According to r2SCAN+U, monoclinic Co2MnO6Zn3 [Pm, no. 6] has an E_f of -1.58 eV per atom.

At the r²SCAN level, Co9Si4B2 [I-42m] shows a bulk modulus B of 238 GPa.

At the r2SCAN+rVV10 level, rhombohedral Al2B2BaO7 [R32, no. 155] shows a mean atomic volume of 14.8 Å^3/atom.

According to r²SCAN, a (211) slab of γ-CuI [F-43m, no. 216] has an E_surf of 0.17 J m-2.

At the r²SCAN level, monoclinic In2O5W [P21, no. 4] shows a mean atomic volume of 13.0 Å^3/atom.

At the r²SCAN level, rhombohedral Co2Pd3 [R-3m, no. 166] shows a magnetic moment of 0.96 Bohr magnetons per atom.

According to PBEsol against the same mixture relaxed again, Ag3GaI4 [Cm] (compare: mixture) has an E(compound) − E(competing-phase mixture) in PBEsol of 101 meV/atom.

According to r²SCAN, the (11-20) surface of AlB2-type ZrB2 [P6/mmm] has an E_surf of 3.58 J m-2.

According to the RPA on the bulk modulus (on r2SCAN's orbitals), TaMo2GaB4 [Pmmm] has a RPA bulk modulus of 270 GPa.

At the r²SCAN level, monoclinic Co2HSc [C2/m, no. 12] shows a magnetic moment of 0.44 Bohr magnetons per atom.

At the r2SCAN+U level, monoclinic Hf4Li8Mn3O15 [Cm, no. 8] shows an E(trial's own order) − E(lowest order found, collinear or not) of 21.8 meV per magnetic atom, a non-collinear energy gain ΔE at fixed cell and atomic positions of 23.0 meV per magnetic atom, an angle between the closest noncollinear magnetic moments of 121 °, an E(lowest collinear) − E(noncollinear) of 21.8 meV per magnetic atom, a noncoplanar energy gain ΔE vs. the lowest collinear or coplanar spin arrangement of 0.0 meV per magnetic atom and an EFM − E_min (minimum over collinear and non-collinear orders) of 204 meV per magnetic atom.

According to r2SCAN+rVV10, tetragonal Cl3PbRb [P4/nmm, no. 129] has an E_f of -1.71 eV per atom.

As measured, BCo2 (I4/mcm) has a density of 8100 kg/m³. According to r²SCAN, tetragonal BCo2 [I4/mcm, no. 140] has a mass density of 8.28 g/cc, an energy relative to the most stable decomposition products of 9 meV/atom, a cohesive energy of 5.40 eV per atom and a total DOS at the Fermi energy of 0.41 per eV per atom.

At the r²SCAN level, tetragonal NbRh4Si2 [P42/mnm, no. 136] shows a mass density of 9.18 g/cc, an energy relative to the most stable decomposition products of 246 meV/atom, a cohesive energy of 5.93 eV per atom and a total DOS at the Fermi energy of 0.65 per eV per atom.

At the r2SCAN+rVV10 level, a (101) slab of tetragonal BaS2Se [P-421m, no. 113] shows a valence band maximum below the vacuum level of 4.68 eV.

According to r2SCAN+U, monoclinic CuFeHf2O6 [P21/c, no. 14] has a mass density of 7.77 g/cc and an energy relative to the most stable decomposition products of 49 meV/atom.